{"formula": "UPo3", "sg": "P21/m", "xc": "HSE06", "calculated band-gap energy [eV]": 0.41}
{"formula": "BaPtCuSb2", "sg": "No. 129", "xc": "r2SCAN", "density of states at the Fermi energy [per eV per atom]": 0.33}
{"formula": "ordered InSn0.5Si0.5P2", "sg": "No. 42", "xc": "r2SCAN", "density of states at the Fermi energy [per eV per atom]": 0.062}
{"formula": "NbV4Mn5", "sg": "No. 123", "xc": "r2SCAN", "density of states at the Fermi energy [per eV per atom]": 0.50}
{"formula": "KAgHgBr5", "sg": "C2/c", "xc": "r2SCAN+rVV10", "Br 4p electron count per atom (filled states)": 5.5, "Br 4p-band center vs. E_F (occupied states) [eV]": -1.96}
{"formula": "Ca8Ag2Au", "sg": "No. 12", "xc": "r2SCAN", "stiffness matrix element C44 [GPa]": 20.2, "stiffness matrix element C55 [GPa]": 6.1, "stiffness matrix element C66 [GPa]": 8.9, "stiffness matrix element C15 [GPa]": -2.6, "stiffness matrix element C25 [GPa]": -3.3, "stiffness matrix element C35 [GPa]": 0.5}
{"formula": "Mg2Ni2Al", "sg": "No. 71", "xc": "r2SCAN", "ε″ (interband, 3 eV)": 12, "ε″ (interband, 5 eV)": 4.8}
{"formula": "La2Mg3", "sg": "P4/mmm", "xc": "r2SCAN", "logarithmic volume derivative of the magnetic moment": 4.83, "B [GPa]": 33.6}